compound; space group; method; energy above hull (E_hull) [meV per atom]; cohesive energy (E_coh) [eV/atom]; density [g/cm^3]; formation energy with SOC [eV/atom]
Na₂SbB₃O₈; P2₁/c, No. 14; r²SCAN; 1; 5.57; 3.53; -2.282